crystal	space group	system	theory	remark	result
high-temperature clinoenstatite (MgSiO3)	C2/c	+0.5% uniaxial strain along [100]	DFT-PBE	-	total energy per atom referenced to zero strain 0.084 meV per atom; stress along the uniaxial loading direction (positive for tension) 0.650 GPa
Pb1 S1 Se1 Sn1	R3m, no. 160	-1.6% biaxial strain in the (0001) plane	PET-MAD-S 1.6 (machine-learned potential)	-	total energy per atom referenced to zero strain 2.974 meV per atom; average in-plane stress (σ$_{xx}$ + σ$_{yy}$)/2 (tensile > 0) -1.071 GPa
Ag1 Cl2 Li1	R$\bar{3}$m, no. 166	-0.8% uniaxial strain along [1-100]	SevenNet-l3i5 (machine-learned potential)	-	total energy per atom referenced to zero strain 0.118 meV per atom; stress along the uniaxial loading direction (positive for tension) -0.239 GPa
CdHgTe2	Pmc21	+3.6% uniaxial strain along [100], other dimensions held	AM05	-	total energy per atom referenced to zero strain 8.000 meV per atom; stress along the uniaxial loading direction (positive for tension) 1.992 GPa
Al1 As1 In1 P1	R3m, no. 160	-1.5% biaxial strain in the (0001) plane	SevenNet-l3i5 (machine-learned potential)	-	total energy per atom referenced to zero strain 4.432 meV per atom; average in-plane stress (σ$_{xx}$ + σ$_{yy}$)/2 (tensile > 0) -1.951 GPa
Au2 Br3 Cl3 Cs2	Fmm2, no. 42	-1.2% biaxial strain in the (100) plane	PET-OMAD-S (machine-learned potential)	-	total energy per atom referenced to zero strain 0.728 meV per atom; average in-plane stress (σ$_{xx}$ + σ$_{yy}$)/2 (tensile > 0) -0.319 GPa
Al2 K1 Na1 Te4	I422, no. 97	+3% uniaxial strain along [001]	PET-OMAD-S (machine-learned potential)	-	total energy per atom referenced to zero strain 5.323 meV per atom; stress along the uniaxial loading direction (positive for tension) 1.907 GPa
Mo1 O6 W1	P4mm, no. 99	-2% biaxial strain in the (001) plane	DFT (LDA)	-	total energy per atom referenced to zero strain 15.29 meV per atom; average in-plane stress (σ$_{xx}$ + σ$_{yy}$)/2 (tensile > 0) -8.632 GPa
Cu2 Ge1 Te4 Zn1	I$\bar{4}$2m, no. 121	-1% biaxial strain in the (100) plane	PET-OMat-S (machine-learned potential)	-	total energy per atom referenced to zero strain 1.157 meV per atom; average in-plane stress (σ$_{xx}$ + σ$_{yy}$)/2 (tensile > 0) -0.649 GPa
Mg1 O2 Zn1	P$\bar{4}$m2, no. 115	+4.5% shear strain between [100] and [001]	PET-OMAD-S (machine-learned potential)	-	total energy per atom referenced to zero strain 4.869 meV per atom; τ 2.908 GPa
wurtzite LiF	-	+1% biaxial strain in the (0001) plane	WC	-	total energy per atom referenced to zero strain 0.415 meV per atom; average in-plane stress (σ$_{xx}$ + σ$_{yy}$)/2 (tensile > 0) 0.655 GPa
Al3 Ga1 O6	R3, no. 146	+1% biaxial strain in the (0001) plane	PET-OMat-S (machine-learned potential)	-	total energy per atom referenced to zero strain 2.847 meV per atom; average in-plane stress (σ$_{xx}$ + σ$_{yy}$)/2 (tensile > 0) 4.934 GPa
rhombohedral BaTiO$_3$	-	-0.8% biaxial strain in the (10-10) plane	WC	-	total energy per atom referenced to zero strain 1.143 meV per atom; average in-plane stress (σ$_{xx}$ + σ$_{yy}$)/2 (tensile > 0) -2.028 GPa
Al1 As3 Ga3 Sb1	Cm, no. 8	-1.6% uniaxial strain along [001]	DFT-PBEsol	-	total energy per atom referenced to zero strain 2.086 meV per atom; stress along the uniaxial loading direction (positive for tension) -1.635 GPa
La3In4Ge	I4/mcm	+1.5% biaxial strain in the (110) plane, other dimensions held	CHGNet 0.3.0 (machine-learned potential)	-	total energy per atom referenced to zero strain 3.747 meV per atom; average in-plane stress (σ$_{xx}$ + σ$_{yy}$)/2 (tensile > 0) 1.343 GPa
Ag2 Cs3 K1 Sb2	Pm, no. 6	+3% biaxial strain in the (001) plane	PET-MAD-S 1.6 (machine-learned potential)	-	total energy per atom referenced to zero strain 1.134 meV per atom; average in-plane stress (σ$_{xx}$ + σ$_{yy}$)/2 (tensile > 0) 0.008 GPa
Cd1 Cu2 O4 Sn1	C2/m, no. 12	-0.75% biaxial strain in the (001) plane	PBE+U+D3(BJ)	-	total energy per atom referenced to zero strain 1.008 meV per atom; average in-plane stress (σ$_{xx}$ + σ$_{yy}$)/2 (tensile > 0) -1.452 GPa
Ir1 Ni3 Si4	Pm, no. 6	+2% biaxial strain in the (100) plane, other dimensions held	GFN1-xTB (tight binding)	doubtful: it relaxed to a cell whose proportions differ from the given one's by over 8%	total energy per atom referenced to zero strain 8.449 meV per atom; average in-plane stress (σ$_{xx}$ + σ$_{yy}$)/2 (tensile > 0) 4.084 GPa
1T-SnSe2	P-3m1	+2% uniaxial strain along [1-100]	rev-vdW-DF2	-	total energy per atom referenced to zero strain 2.590 meV per atom; stress along the uniaxial loading direction (positive for tension) 1.531 GPa
tetragonal GeO$_2$	-	+2% uniaxial strain along [100], other dimensions held	MACE-MPA-0 (machine-learned potential)	-	total energy per atom referenced to zero strain 3.170 meV per atom; stress along the uniaxial loading direction (positive for tension) 5.086 GPa
Cu2 In1 S4 Sc1	I$\bar{4}$, no. 82	+0.75% biaxial strain in the (100) plane	MACE-MPA-0 (machine-learned potential)	-	total energy per atom referenced to zero strain 0.326 meV per atom; average in-plane stress (σ$_{xx}$ + σ$_{yy}$)/2 (tensile > 0) 0.319 GPa
RbSbF6	R-3	-1.2% biaxial strain in the (10-10) plane	DFT-PBEsol	-	total energy per atom referenced to zero strain 1.081 meV per atom; average in-plane stress (σ$_{xx}$ + σ$_{yy}$)/2 (tensile > 0) -0.391 GPa
Li2 Nb1 O6 Ta1	C2/m, no. 12	+1.2% uniaxial strain along [100]	PET-OMat-S (machine-learned potential)	-	total energy per atom referenced to zero strain 0.768 meV per atom; stress along the uniaxial loading direction (positive for tension) 1.658 GPa
Ge1 Si6	R3m, no. 160	+2% biaxial strain in the (0001) plane	Tersoff (force field)	-	total energy per atom referenced to zero strain 10.33 meV per atom; average in-plane stress (σ$_{xx}$ + σ$_{yy}$)/2 (tensile > 0) 3.967 GPa
hexagonal WSi$_2$	-	+1.5% biaxial strain in the (10-10) plane	DFT-PBEsol	-	total energy per atom referenced to zero strain 9.610 meV per atom; average in-plane stress (σ$_{xx}$ + σ$_{yy}$)/2 (tensile > 0) 7.566 GPa
Sc3BPb	Pm-3m	+1.5% shear strain between [110] and [001]	SevenNet-0 (machine-learned potential)	-	total energy per atom referenced to zero strain 0.167 meV per atom; τ 0.173 GPa
Mo1 N2 Zr1	P$\bar{3}$m1, no. 164	+1.5% biaxial strain in the (0001) plane, other dimensions held	DFT-PBE	-	total energy per atom referenced to zero strain 9.017 meV per atom; average in-plane stress (σ$_{xx}$ + σ$_{yy}$)/2 (tensile > 0) 8.310 GPa
Cu2ZnSnS4	I-4	+3.38% shear strain between [100] and [001]	DFT-PBE	-	total energy per atom referenced to zero strain 3.012 meV per atom; τ 1.402 GPa
Pt1 S2	P$\bar{3}$m1, no. 164	+2% biaxial strain in the (0001) plane	PBE+D3(BJ)	-	total energy per atom referenced to zero strain 10.28 meV per atom; average in-plane stress (σ$_{xx}$ + σ$_{yy}$)/2 (tensile > 0) 4.790 GPa
Al4 P3 Sb1	Cm, no. 8	+1.2% shear strain between [010] and [001]	CHGNet 0.3.0 (machine-learned potential)	-	total energy per atom referenced to zero strain 0.180 meV per atom; τ 0.186 GPa
PtPd3SiGe3	Pm	+2% biaxial strain in the (001) plane, other dimensions held	PET-MAD-S 1.6 (machine-learned potential)	-	total energy per atom referenced to zero strain 10.89 meV per atom; average in-plane stress (σ$_{xx}$ + σ$_{yy}$)/2 (tensile > 0) 5.216 GPa
O9 Sr3 Ti1 Zr2	Cmmm, no. 65	+2.25% shear strain between [010] and [100]	rigid-ion Morse (force field)	-	total energy per atom referenced to zero strain 2.247 meV per atom; τ 2.352 GPa